Simulation summary

With GGA-PBEsol, we obtain for MgLaNi₂As₂ (11-20) in P-3m1 (t_film = 8.2 Å) a near-Fermi-level density of states (DOS, window half-width ≈ 0.2 eV) of 0.637 states/eV per atom.

Calculations on Ca₄PtAu (0 0 1) in C2/c (t_film = 5.5 Å) with r²SCAN yield a near-Fermi-level density of states (DOS, window half-width ≈ 0.2 eV) of 0.635 states/eV per atom.

Calculations on the (010) surface of YbNiC2 in Amm2 (4.5 Å film) with GGA-PBEsol (remark: 4f levels left out) yield a near-Fermi-level density of states (DOS, window half-width ≈ 0.2 eV) of 3.150 states/eV per atom and a maximum spin magnetic moment on a single atom of 0.000 Bohr magnetons.

Calculations on NiAu₂Zn₃ in P4/mmm with GGA-PBEsol yield a near-Fermi-level density of states (DOS, window half-width ≈ 0.2 eV) of 0.348 states/eV per atom.

With HISS, we obtain for the (10-11) surface of PtAg2 in P-3m1 (6.9 Å film) a near-Fermi-level density of states (DOS, window half-width ≈ 0.2 eV) of 0.310 states/eV per atom.

Calculations on Zr₄CN₃ (11-20) in P-3m1 (t_film = 8.0 Å) with r2SCAN+D3(BJ)-ATM yield a near-Fermi-level density of states (DOS, window half-width ≈ 0.2 eV) of 0.553 states/eV per atom.

Calculations on the (110) surface of Ag8In3 in C2/m (3.7 Å film) with LDA yield a near-Fermi-level density of states (DOS, window half-width ≈ 0.2 eV) of 0.411 states/eV per atom.

With LDA, we obtain for HfRuPtSi₂ in I-4m2 a near-Fermi-level density of states (DOS, window half-width ≈ 0.2 eV) of 0.365 states/eV per atom.

With r2SCAN+D3(BJ)-ATM, we obtain for K2AlF6 in P-3m1 (remark: doubtful: a missing or small moment may come from starting with too little spin, or none) a near-Fermi-level density of states (DOS, window half-width ≈ 0.2 eV) of 1.415 states/eV per atom.

With GGA-PBEsol, we obtain for the (010) surface of Mg2Y3Au3Zn in Amm2 (6.5 Å film) a near-Fermi-level density of states (DOS, window half-width ≈ 0.2 eV) of 0.965 states/eV per atom.

Calculations on Ta₂WGe₆ (0 0 1) in C222 (t_film = 6.7 Å) with rev-vdW-DF2 yield a near-Fermi-level density of states (DOS, window half-width ≈ 0.2 eV) of 0.793 states/eV per atom.

Calculations on La3Pt2CuIn3 in P-62m with AM05 yield a near-Fermi-level density of states (DOS, window half-width ≈ 0.2 eV) of 0.612 states/eV per atom.

Calculations on ZrTi₂V₂N₅ (1 1 0) in I4/mmm (t_film = 8.5 Å) with SG4 yield a near-Fermi-level density of states (DOS, window half-width ≈ 0.2 eV) of 0.595 states/eV per atom.

Calculations on HfVGe (0 0 1) in P4/nmm (t_film = 7.2 Å) with GGA-PBEsol yield a near-Fermi-level density of states (DOS, window half-width ≈ 0.2 eV) of 1.341 states/eV per atom.

With optB86b-vdW, we obtain for the (10-10) surface of Hf6ZnSn2 in P-62m (19.8 Å film) a near-Fermi-level density of states (DOS, window half-width ≈ 0.2 eV) of 0.977 states/eV per atom.

Calculations on YAl (0 0 1) in Cmcm (t_film = 4.4 Å) with HSE12+SOC yield a near-Fermi-level density of states (DOS, window half-width ≈ 0.2 eV) of 0.951 states/eV per atom.

Calculations on ZrCo₂As₂ in P4/nmm with r²SCAN yield a near-Fermi-level density of states (DOS, window half-width ≈ 0.2 eV) of 0.374 states/eV per atom, a spin polarization near the Fermi level of 13.37 % and a maximum spin magnetic moment on a single atom of 0.842 Bohr magnetons.

With r²SCAN, we obtain for the (100) surface of Pd4AgSn in C2/m (4.2 Å film) (remark: doubtful) a near-Fermi-level density of states (DOS, window half-width ≈ 0.2 eV) of 0.655 states/eV per atom.

With HSE, we obtain for Co₂NiAl₅ (1 0 0) in I4mm (t_film = 9.9 Å) a near-Fermi-level density of states (DOS, window half-width ≈ 0.2 eV) of 0.302 states/eV per atom.

With GGA-PBEsol, we obtain for Sr₂CaAg₃ (11-20) in P-3m1 (t_film = 8.0 Å) a near-Fermi-level density of states (DOS, window half-width ≈ 0.2 eV) of 0.740 states/eV per atom.

Calculations on YRh₃P (1 0 0) in I4mm (t_film = 3.9 Å) with r2SCAN+SOC yield a near-Fermi-level density of states (DOS, window half-width ≈ 0.2 eV) of 0.498 states/eV per atom.

Calculations on the (100) surface of CaCoPdGe2 in I-4m2 (6.1 Å film) with TASK yield a near-Fermi-level density of states (DOS, window half-width ≈ 0.2 eV) of 0.501 states/eV per atom and a spin polarization near the Fermi level of -16.16 %.

With GGA-PBEsol, we obtain for Mg₂YCu₂Ge₂ (11-20) in R-3m (t_film = 4.2 Å) a near-Fermi-level density of states (DOS, window half-width ≈ 0.2 eV) of 0.524 states/eV per atom.

With GGA-PBEsol, we obtain for RhPt₈Pd₂ (1 0 0) in C2/m (t_film = 13.6 Å) a near-Fermi-level density of states (DOS, window half-width ≈ 0.2 eV) of 1.811 states/eV per atom.